Calculated properties

Crystal & System & Functional & Effective coordination number around Ho & Average bond length lav of Ho [angstrom] & Effective coordination number around Hf & Average bond length lav of Hf [angstrom] & Effective coordination number around O & Average bond length lav of O [angstrom] \\
\hline
Ho:HfO2 in the non-polar Pbcn phase, with Ho on 6.25% of cation sites and compensating V_O on 1.56% of O sites & fully relaxed, single Hf30Ho2O63 SQS & r2SCAN+rVV10 & 5.4 & 2.228 & 5.7 & 2.078 & 2.9 & 2.084 \\